First-principles data

optB88-vdW run on KRhSe2 (P-3m1) finished: direction-averaged hole mass m_h (harmonic mean) = 1.373 m₀